Simulation summary

| formula | case | method | remark | result |
|---|---|---|---|---|
| a-SiO2 slab with 4.1 surface OH per nm² | tricarbonyl(trimethylenemethane)ruthenium adsorbed on a full inhibitor layer of benzoic acid (bound by PhCOOH + OH* → C7H5O2* + H2O; 3.4 per nm²), less one molecule per cell,, supercell area of 1.45 nm² | transition-state theory on r²SCAN+rVV10 | not checked against measurements; one patch of a glass that a learned potential made; the slab has a lower form; with estimated vibrations | activation energy of non-dissociative desorption at 250 °C (Arrhenius) 0.71 eV; log10 of the pre-exponential factor for molecular desorption in s⁻¹ at 250 °C 17.6; log10 of the rate coefficient for molecular desorption in s⁻¹ at 150 °C 9.1; log10 of the rate coefficient for molecular desorption in s⁻¹ at 250 °C 10.8; log10 of the rate coefficient for molecular desorption in s⁻¹ at 350 °C 11.8 |
| a-HfO2 slab with 6.7 surface OH per nm² | reaction Hf(NMe2)4 → HfC8H24N4(H)* (in which the surface's O-H bond parts, with what it took from the surface in brackets; Hf(NMe2)4 = tetrakis(dimethylamido)hafnium) at a full inhibitor layer of pinacolborane (bound by HBpin + H* → BC6H12O2* + H2; 3.3 per nm²), less one molecule per cell,, supercell area of 1.19 nm² | HSE06-D3(BJ)//r²SCAN+rVV10 | not checked against measurements; one patch of a glass that a learned potential made | ΔE, separated reactants → adsorbed products -0.33 eV |
| clean TiN(100) surface | tricarbonyl(cycloheptatriene)molybdenum adsorbed on a full inhibitor layer of acetylacetone (enol) (bound by Hacac → C5H7O2* + ½ H2; 3.4 per nm²), less one molecule per cell,, 1.78 nm² slab cell, gas phase at 10 Pa | transition-state theory on r²SCAN+rVV10 | not checked against measurements; with estimated vibrations | log10 θeq of the intact molecule at 250 °C, neglecting reactions -7.9 |
| bare W(110) | reaction Hf(MeCp)2Me(OMe) → Hf(MeCp)2(OMe)* + Me* (Hf(MeCp)2Me(OMe) = methoxo(methyl)bis(methylcyclopentadienyl)hafnium) at a full inhibitor layer of aniline (bound by aniline → C6H6N* + ½ H2; 2.7 per nm²), less one molecule per cell,, 1.48 nm² cell, gas at 10 Pa | transition-state theory on rev-vdW-DF2//r²SCAN+rVV10 | not checked against measurements; a lower path may exist; an unconfirmed saddle; with estimated vibrations | Arrhenius parameter Ea for the rate constant from the adsorbed state at 250 °C 0.77 eV; log10[k(250 °C)/s⁻¹] for the adsorbed precursor state reacting 2.3; log10 of the forward turnover frequency in s⁻¹ at 250 °C, neglecting the reverse reaction -3.7 |
| bare Mo(110) | reaction AlCl3 → AlCl2* + Cl* at a full inhibitor layer of aniline (bound by aniline → C6H6N* + ½ H2; 2.6 per nm²), 1.54 nm² cell, gas at 10 Pa | transition-state theory on r²SCAN+rVV10 | not checked against measurements; the inhibitors move aside, over an unknown barrier; with estimated vibrations | log10 of the frequency factor for reaction of the adsorbed molecule in s⁻¹ at 250 °C 13.1; log10[k(250 °C)/s⁻¹] for the adsorbed precursor state reacting -8.6 |
| amorphous MoO3 with 4.1 OH per nm² (a model of molybdenum's native oxide) | (1,3-cyclohexadiene)(p-cymene)ruthenium adsorbed, 1.46 nm² cell, gas at 10 Pa | transition-state theory on HSE06-D3(BJ)//r²SCAN+rVV10 | not checked against measurements; one patch of a glass that a learned potential made | log10 θeq of the intact molecule at 250 °C, neglecting reactions 0.0 |
| a-Si3N4 (F: 4.3 nm⁻², NH: 4.3 nm⁻²) | reaction N-H* + Hf(NEtMe)4 → N-Hf(NEtMe)3* + HNEtMe (Hf(NEtMe)4 = tetrakis(ethylmethylamido)hafnium), 1.16 nm² slab cell, gas phase at 10 Pa | transition-state theory on HSE06-D3(BJ)//r²SCAN+rVV10 | r2SCAN+rVV10 missed its lab check on sticking probabilities; crowded by its periodic images; its edge-sharing tetrahedra may be unusually reactive; one patch of a glass that a learned potential made; the slab has a lower form; with estimated vibrations | base-10 logarithm of the per-site net rate in s⁻¹ at 150 °C, assuming no competing reactions 4.0; base-10 logarithm of the per-site net rate in s⁻¹ at 250 °C, assuming no competing reactions 2.8; base-10 logarithm of the per-site net rate in s⁻¹ at 350 °C, assuming no competing reactions 1.8; base-10 logarithm of the per-site net rate in s⁻¹ at 450 °C, assuming no competing reactions 1.0 |
| amorphous WO3 with 4.1 OH per nm² (a model of tungsten's native oxide), carrying the product of O-H* + Ru(dmpd)2 → O-Ru(dmpd)* + Hdmpd | reaction Ru(dmpd)* + H2 → RuH* + Hdmpd, 1.46 nm² cell | r²SCAN+rVV10 | not checked against measurements; a structure isn't fully relaxed; one patch of a glass that a learned potential made; the precursor's own reaction is doubtful | overall energy change of reaction from isolated reactants to isolated products 3.47 eV; gaseous product desorption energy 3.85 eV |
| clean (0001) surface of ruthenium | bis(cyclopentadienyl)cobalt adsorbed on a full inhibitor layer of (dimethylamino)trimethylsilane (bound by SiMe3(NMe2) → SiC5H14N* + ½ H2; 1.9 per nm²), 1.57 nm² slab cell, gas phase at 10 Pa | transition-state theory on rev-vdW-DF2//r²SCAN+rVV10 | not checked against measurements; with estimated vibrations | log10 θeq of the intact molecule at 250 °C, neglecting reactions -7.9 |
| Si(100)-(2×1), with one NH2 and one H on each dimer, and every NH2 on the same side of the row | HfCl4 adsorbed on a full inhibitor layer of butanethiol (bound by BuSH + NH2* → C4H9S* + NH3; 3.4 per nm²), less one molecule per cell,, 1.18 nm² cell, gas at 10 Pa | transition-state theory on rev-vdW-DF2//r²SCAN+rVV10 | not checked against measurements; with estimated vibrations | log10 θeq of the intact molecule at 250 °C, neglecting reactions -2.1 |
| clean (111) surface of copper | reaction [C4H9S]* + SiH3(NSi2H6) → NSi2H6* + [C4H9S]SiH3 at a full inhibitor layer of butanethiol (bound by BuSH → C4H9S* + ½ H2; 6.1 per nm²), 1.48 nm² slab cell, gas phase at 10 Pa | transition-state theory on r²SCAN+rVV10 | not checked against measurements; a surface atom is drawn up, over an unknown barrier; from a constrained structure, not a true saddle; with estimated vibrations | log10 of the frequency factor for reaction of the adsorbed molecule in s⁻¹ at 250 °C 10.0; log10[k(250 °C)/s⁻¹] for the adsorbed precursor state reacting -36.1 |
| a-Al2O3 slab with 7.2 surface OH per nm² | reaction O-H* + GaCl3 → O-GaCl2* + HCl at a full inhibitor layer of aniline (bound by aniline + OH* → C6H6N* + H2O; 4.5 per nm²), supercell area of 1.11 nm² | HSE06-D3(BJ)//r²SCAN+rVV10 | not checked against measurements; one patch of a glass that a learned potential made; the slab has a lower form | ΔE, separated reactants → adsorbed products -0.09 eV; overall energy change of reaction from isolated reactants to isolated products -0.52 eV |
| hydroxylated (0001) face of hexagonal wurtzite ZnO with OH in bridging positions at 5.6 groups per nm² | reaction Hf(NMe2)4 → Hf(NMe2)3* + NMe2* (Hf(NMe2)4 = tetrakis(dimethylamido)hafnium) at a full inhibitor layer of butanethiol (bound by BuSH + OH* → C4H9S* + H2O; 5.5 per nm²), supercell area of 1.44 nm² | HSE06-D3(BJ)//r²SCAN+rVV10 | not checked against measurements; from a constrained structure, not a true saddle; the polar slab has an unscreened field | saddle-point energy relative to the isolated reactants 9.46 eV; activation barrier relative to the adsorbed state 10.02 eV; inhibitor-induced shift in transition-state energy (inhibited minus uninhibited surface, each at its best site) 12.53 eV |
| hydroxylated hexagonal La2O3(0001), with 10.0 OH per nm² | reaction MoCl5 → MoCl4* + Cl* at a full inhibitor layer of aniline (bound by aniline + OH* → C6H6N* + H2O; 3.3 per nm²), 1.20 nm² cell, gas at 10 Pa | transition-state theory on HSE06-D3(BJ)//r²SCAN+rVV10 | not checked against measurements; a higher saddle may lie on the way; an unconfirmed saddle; other bonds change too; the adsorbed precursor is ionized, so this holds only at about one per cell; the inhibitors move aside, over an unknown barrier; the slab has a lower form; the surface has many forms, and lower ones may exist; with estimated vibrations | log10[k(400 °C)/s⁻¹] for the adsorbed precursor state reacting 6.8 |
| bare cubic TaN(100), distorted | reaction [C5H4N]* + MoCl5 → Cl* + [C5H4N]MoCl4* at a full inhibitor layer of pyridine (bound by pyridine → C5H4N* + ½ H2; 5.2 per nm²), 1.54 nm² cell | optB88-vdW//r²SCAN+rVV10 | not checked against measurements; a structure isn't fully relaxed; from a constrained structure, not a true saddle; the ideal slab's distortion is peculiar to this cell; the reference layer relaxed to a lower form | saddle-point energy relative to the isolated reactants 2.83 eV |
| disordered RuO2 layer on Ru(0001), with 3.8 OH per nm² (a model of ruthenium's native oxide), carrying the product of O-H* + MoOCl4 → O-MoOCl3* + HCl | H2 adsorbed, 1.57 nm² cell | r²SCAN+rVV10 | one patch of a glass that a learned potential made | nearest-neighbour distance from the molecule's H to surface Mo 2.62 Å; net Bader charge on the adsorbed molecule 0.02 e |